DFT results

HSE06 predicts that La5YSc2O12 (P1) has an average distance from La to its 6 nearest neighbors of 2.424 Å.